DFT results

| crystal | case | functional | remark | result |
|---|---|---|---|---|
| Si(100)-(2×1), with one H on each dimer atom | reaction Si-H* + Hf(MeCp)2Me(OMe) → Si-Hf(MeCp)2(OMe)* + CH4 (Hf(MeCp)2Me(OMe) = methoxo(methyl)bis(methylcyclopentadienyl)hafnium), 1.18 nm² cell | optB88-vdW//r²SCAN+rVV10 | r2SCAN+rVV10 missed its lab check on barriers | reaction barrier from the adsorbed state 1.44 eV; transition-state energy referenced to the reactants at infinite separation 0.53 eV |
| a-SiO2 surface, OH coverage 4.1 nm⁻² | etch step (*O)3Si(OH) + HF(g) + HF(g) → (*O)3SiF + HF(g) + H2O(g) (HF replacing OH, with a second HF as the proton's relay), at a site where one Si atom starts bonded to O at 1.60, O at 1.63, O at 1.64, O at 1.64 Å, 1.45 nm² cell | HSE06-D3(BJ)//r²SCAN+rVV10 | r2SCAN+rVV10 missed its lab check on barriers; one patch of a glass that a learned potential made; one site of one small amorphous model; the surface is metastable, as it has a lower form | energy barrier from the adsorbed state 0.82 eV; energy of the TS referenced to the separated reactants -0.38 eV; Ea,rev (from the adsorbed products) 1.14 eV; overall activation energy with desorption included, taken as the largest climb from any state to a later one 1.29 eV |
| Si0.5Ge0.5(100), with OH on each dimer's Si and H on its Ge, on alternate sides of the row | etch step (*Ge)(*GeH)(*Si)Si(OH) + H2O(g) → (*GeH)(*Si)Si(OH)2 + *GeH (H2O breaking the Si-Ge back bond), at the Si that starts bonded to O at 1.66, Si at 2.36, Ge at 2.39 and Ge at 2.47 Å, whose 2.39 Å bond breaks, 1.22 nm² cell | RPBE//r²SCAN+rVV10 | r2SCAN+rVV10 missed its lab check on barriers; one random arrangement of the alloy | activation energy Ea with respect to the adsorbed reactant state 1.65 eV; ΔE‡ measured from the separated reactants 1.39 eV; back-reaction barrier 1.09 eV |
| β-phase Si3N4(0001) at coverages of 6.0 NH2 nm⁻² and 6.0 NH nm⁻² | reaction N-H* + SiH3(NiPr2) → N-SiH2(NiPr2)* + H2 (first ligand exchange), 1.50 nm² cell | HSE06-D3(BJ)//r²SCAN+rVV10 | r2SCAN+rVV10 missed its lab check on barriers; a higher saddle may lie on the way | reaction barrier with respect to the adsorbed initial state 1.42 eV; E(TS) − E(separated reactants) 0.80 eV; Ea,rev (from adsorbed products) 1.89 eV; effective barrier with desorption included (largest climb from any state to a later one along the reaction path) 1.42 eV |